crystal & symmetry & case & functional & binding energy of one added N atom [eV] & volume that one added N atom takes up [Å³] & change of the cell's net moment with one N atom added [μB] \\
\hline
NbNi4As2 & No. 136 & interstitial N atom (N_i) & r²SCAN & -0.96 & 10.1 & 0.00 \\